Computed values

- triclinic BaBe₅P₄ (P1̄), ion: Be, by: vacancy, directions: 1: a learned potential (on structures that it relaxed and DFT didn't) ML-potential V_Be hopping barrier E_mig for the easiest percolating pathway 1.08 eV